DFT results

r2SCAN+rVV10 predicts that a single Mg adatom on Au(100) has an adatom–Au bond length (shortest) at the lowest-barrier diffusion transition state of 2.52 Å, a height h at the TS of the most favorable hop, above the top atom of the clean surface of 1.95 Å, a Bader charge at the transition state for the most favourable hop of 1.22 e and an unsigned Hirshfeld spin moment of the adatom in the transition state for the easiest hop of 0.00 μB.